Q: What does r2SCAN give for RbAsClF3 (P-1)?
A: The mean electron mass is 6.50 m_e.